Simulation summary

With r²SCAN+rVV10, we obtain for In2HfI2Br4 in C2/m an avg. Bader charge (In) of 0.75 e, an avg. Bader charge (Hf) of 2.24 e, an avg. Bader charge (I) of -0.57 e and an avg. Bader charge (Br) of -0.65 e.

With r²SCAN+rVV10, we obtain for C16H16ClNO2S in P-1, no. 2 a principal component of the electric field gradient at the nitrogen site of -7.80 ×10²¹ V/m², an asymmetry parameter of the electric field gradient at N of 0.26, a magnitude of CQ(N) of 3.86 MHz, a highest ν_NQR(N) of 3.14 MHz, a principal component of the electric field gradient at the sulfur site of -1.46 ×10²¹ V/m² and an asymmetry parameter of the electric field gradient at S of 0.11.

With r²SCAN+rVV10, we obtain for La8Bi3AsTe4 in R-3m, no. 166 a perceptual lightness L* of 62, an a* value of 0.00, a b* (CIELAB color) of -4 and a C*ab of 4.

Calculations on CsAuHg in Pmma with HSE06 yield a calculated VBM–CBM gap of 0.0 eV.

Calculations on Y3RhZn2 in Cmmm, no. 65 with r2SCAN yield an intraband plasma frequency of 3.39 eV, an rms electron group velocity at EF of 4.17 ×10⁵ m/s, a product of resistivity and mean free path of 18.9 ×10⁻¹⁶ Ω m², a minimum unscreened plasma frequency of 3.19 eV, a maximum Drude plasma frequency of 3.50 eV and a resistivity × MFP along the best axis of 17.5 ×10⁻¹⁶ Ω m².

Calculations on CsIn2Cl3 in Pmc2_1, no. 26 with r²SCAN+rVV10 yield an avg. Bader charge (Cs) of 0.85 e, an avg. Bader charge (In) of 0.73 e and an avg. Bader charge (Cl) of -0.77 e.

With r²SCAN+rVV10 shifted to the HSE06 gap, we obtain for AgSeCl5 in C2/c, no. 15 a calculated absorption edge offset above Eg of 0.17 eV, a direct absorption edge (α = 10 μm⁻¹) of 2.86 eV, an absorption coefficient at 589 nm from direct transitions of 0.00 per μm and an ideal PCE at 0.5 μm absorber thickness (direct transitions only) of 7.4 %.

Calculations on PtV2Te6 in C2/m, no. 12 with r²SCAN+rVV10 yield an avg. Bader charge (Pt) of -0.42 e, an avg. Bader charge (V) of 1.12 e and an avg. Bader charge (Te) of -0.30 e.

Calculations on Ba2ZnGe2OS6 in P-42_1m, no. 113 with r2SCAN yield an avg. Bader charge (Ba) of 1.55 e, an avg. Bader charge (Zn) of 1.00 e, an avg. Bader charge (Ge) of 1.68 e, an avg. Bader charge (O) of -1.32 e and an avg. Bader charge (S) of -1.02 e.

Calculations on Fe5Zn3 in Cmmm with r2SCAN yield an absorptive part of the interband relative permittivity at 0.5 eV of 75, an absorptive part of the interband relative permittivity at 0.75 eV of 43, an absorptive part of the interband relative permittivity at 1 eV of 30, an absorptive part of the interband relative permittivity at 1.25 eV of 26, an absorptive part of the interband relative permittivity at 1.5 eV of 26 and an absorptive part of the interband relative permittivity at 2 eV of 19.

Calculations on NiMn2(PO4)3 in C2 with r²SCAN+U yield a me* (⊥ bc) of 0.80 m_e, an electron effective mass along [001] of 2.8 m_e and a me*[010] of 3.1 m_e.

Calculations on SrFeSn3 in I4mm, no. 107 with r2SCAN yield a ρλ along the worst axis of 25.1 ×10⁻¹⁶ Ω m² and a spin polarization P of the electric current of 45 %.